Computed values

CsCl-type cadmium(II) oxide, P = 12 GPa | vdW-DF-cx | DOS within ~0.2 eV of E$_F$: 0.222 states/eV per atom | mean Fermi velocity ⟨v$_F$⟩: 1.698 10⁵ m/s
monoclinic B$_4$N$_2$PSb [Cm] | LDA | DOS within ~0.2 eV of E$_F$: 0.146 states/eV per atom
rhombohedral Sc$_4$PdNi$_3$ [R$\bar{3}$m], -3% biaxial strain parallel to (0001), zero out-of-plane strain | PBEsol | DOS within ~0.2 eV of E$_F$: 0.649 states/eV per atom | ΔE vs. the undeformed cell: 27.03 meV atom⁻¹ | half-trace of the in-plane stress tensor (compression negative): -9.598 GPa
tetragonal Ce$_2$FeNiN [P4/mmm] | HSE06 | DOS within ~0.2 eV of E$_F$: 0.887 states/eV per atom | second-order elastic constant C$_{11}$: 195.4 GPa | second-order elastic constant C$_{12}$: 88.51 GPa | second-order elastic constant C$_{13}$: 97.45 GPa | second-order elastic constant C$_{33}$: 340.6 GPa | second-order elastic constant C$_{44}$: -1.87 GPa
Ni4Au5 [I4/mmm], on the lattice of Pd4Au5 | PBEsol | DOS within ~0.2 eV of E$_F$: 1.501 states/eV per atom | largest on-site spin moment: 0.372 μB
tetragonal Ni$_2$AuZn [I4/mmm], (001)-plane biaxial strain: -1.5% | r2SCAN-L (remark: doubtful: the average over energy may be far from the value at the Fermi level itself, and can even change the other way) | DOS within ~0.2 eV of E$_F$: 0.891 states/eV per atom
orthorhombic Ta$_3$Ti$_2$W$_3$ [Immm], +1.6% axial strain along [001] at fixed cross-section | r2SCAN+SOC | DOS within ~0.2 eV of E$_F$: 0.975 states/eV per atom
tetragonal Zr$_2$FeIr$_2$CoAl$_2$ [P$\bar{4}$m2], with the lattice vectors of Ti$_2$FeIr$_2$CoAl$_2$ | r²SCAN | DOS within ~0.2 eV of E$_F$: 0.141 states/eV per atom | spin polarization near the Fermi level: 74.84 % | largest on-site spin moment: 1.196 μB
tetragonal HfTa$_3$V$_4$ [P4/mmm], with the lattice vectors of HfTa$_3$Mo$_4$ | BLYP | DOS within ~0.2 eV of E$_F$: 1.921 states/eV per atom
beta-dichromium nitride, P = 8 GPa | r²SCAN | DOS within ~0.2 eV of E$_F$: 1.003 states/eV per atom
Nb3VCrN5 [R3m] | HSE06 | DOS within ~0.2 eV of E$_F$: 0.190 states/eV per atom | spin polarization near the Fermi level: -38.97 % | largest on-site spin moment: 2.591 μB
monoclinic W$_2$P$_3$ [C2/m] | EV93 | DOS within ~0.2 eV of E$_F$: 0.326 states/eV per atom
rhombohedral NaVS$_2$ [R3m] | PBEsol (remark: not the ground state) | DOS within ~0.2 eV of E$_F$: 1.039 states/eV per atom | mean Fermi velocity ⟨v$_F$⟩: 0.843 10⁵ m/s | spin polarization near the Fermi level: 98.72 % | largest on-site spin moment: 1.811 μB
monoclinic PdCo$_2$Pt$_5$Ni$_2$ [P2/m] | r2SCAN+rVV10 | DOS within ~0.2 eV of E$_F$: 0.833 states/eV per atom | spin polarization near the Fermi level: -51.49 % | largest on-site spin moment: 2.205 μB
tetragonal Fe$_2$AuPdNi$_4$ [P4/mmm] | PBEsol+SOC | DOS within ~0.2 eV of E$_F$: 0.997 states/eV per atom | largest on-site spin moment: 3.012 μB | largest magnitude of the atomic orbital moment μ$_L$: 0.064 μB
monoclinic PdNb$_2$S$_6$ [C2/m], (010)-plane biaxial strain: -1.2% | BEEF-vdW | DOS within ~0.2 eV of E$_F$: 0.155 states/eV per atom